Calculated properties

compound	space group	theory	volume [Å³/atom]
VRuAs	P-62m	r2SCAN	14.6